crystal & space group & system & method & remark & result \\
\hline
Au4SbPBi2 & I-4 & - & PBEsol & - & electronic density of states near the Fermi level (within about 0.2 eV) 0.455 states/eV per atom \\
InAl3N3P & Pm & - & LDA & - & atomic volume 13.4 Å^3/atom \\
MnP-type WP & - & - & HSE06 & - & electronic density of states near the Fermi level (within about 0.2 eV) 0.273 states/eV per atom \\
La3YO & Pm-3m & at 1 GPa & MACE-MPA-0 (machine-learned potential) & without LO-TO splitting & highest Γ-point phonon frequency 269 1/cm \\
Ga5AlP4Sb2 & Pmm2 & +1.5% biaxial strain in the (001) plane & PBEsol & - & strain energy per atom 3.569 meV atom⁻¹; half-trace of the in-plane stress tensor (compression negative) 1.648 GPa \\
GaV & Cmcm & +1.5% biaxial strain parallel to (001) & r2SCAN & without LO-TO splitting & highest Γ-point phonon frequency 310 1/cm \\
V4SiC2S & P-6m2 & lattice fixed to that of Ti4SiC2S & PBEsol & - & bulk resistivity at room temperature 50.0 micro-ohm cm \\
Al5CoHf & P4/mmm & - & PBEsol & - & c33 249.5 GPa; c44 72.57 GPa; ν_VRH 0.227; polycrystalline P-wave velocity 6.370 km s⁻¹; transverse acoustic velocity vT in polycrystalline form 3.786 km s⁻¹; θD from elastic constants 498.9 K \\